Simulation summary

Within r²SCAN+rVV10, tetragonal Ga2Se2S (I41md) is found to have a r.m.s. amplitude of thermal vibration of Ga along the c-axis at T = 298 K of 0.120 Å, a root-mean-square displacement of gallium perpendicular to the c axis at 298 K of 0.121 Å, a r.m.s. amplitude of thermal vibration of Se along the c-axis at T = 298 K of 0.117 Å, a root-mean-square displacement of selenium perpendicular to the c axis at 298 K of 0.120 Å, a r.m.s. amplitude of thermal vibration of S along the c-axis at T = 298 K of 0.128 Å and a root-mean-square displacement of sulfur perpendicular to the c axis at 298 K of 0.195 Å.
Within r²SCAN, orthorhombic Zn2MgO3 (Imm2) is found to have an average on-site harmonic force constant for magnesium of 220 N/m, an average on-site harmonic force constant for zinc of 176 N/m and an average on-site harmonic force constant for oxygen of 209 N/m.
Te 3d5/2 core electrons in rhombohedral PtTe (R-3m) was studied in HSE06, where its E_B referred to the Fermi level equals 569.79 eV.
Within r²SCAN+rVV10 and r²SCAN, monoclinic BaAs2F8 (C2/m) is found to have a vibrational frequency with the highest IR intensity of 290 cm⁻¹, an integrated intensity of the strongest infrared absorption band of 1201 km/mol, a sum of infrared (IR) band intensities of 2904 km/mol and a wavenumber of the highest-lying longitudinal polar phonon of 682 cm⁻¹.
Within r²SCAN, monoclinic PdAg3F7 (Cm) is found to have an elastic stiffness constant C11 of 71.3 GPa, an elastic stiffness constant C12 of 42.6 GPa, an elastic stiffness constant C13 of 45.5 GPa, an elastic stiffness constant C22 of 65.3 GPa, an elastic stiffness constant C23 of 44.8 GPa and an elastic stiffness constant C33 of 66.7 GPa.
orthorhombic SnBa3S4 (Pmm2) was studied in r²SCAN and r²SCAN+rVV10, where its wavenumber of the highest-lying longitudinal polar phonon equals 262 cm⁻¹.
Within r²SCAN + SOC, 1T-PtS2 (remark: The undoped crystal's own electrons and holes change the coefficient by 10 μV/K or more up to 10¹⁸ per cm³ at 600 K and up to 10¹⁹ at 900 K, and the second set's often at heavier doping and lower temperature too. Those values, of which some even have their sign reversed, hang on the gap, and on giving electrons and holes the same relaxation time. r2SCAN usually makes a gap too narrow. HSE06 gives these bands a gap of 1.29 eV) is found to have a S_undoped(600 K) with DOS scattering of -426 uV/K and a S_undoped(900 K) with DOS scattering of -189 uV/K.
Within r²SCAN + SOC, free carriers (electrons) in monoclinic BaSi7N10 (Pc) is found to have a maximum power factor divided by relaxation time at 300 K of 4.3 ×10¹⁰ W/(m K² s), a maximum power factor divided by relaxation time at 600 K of 10 ×10¹⁰ W/(m K² s) and a maximum power factor divided by relaxation time at 900 K of 16 ×10¹⁰ W/(m K² s).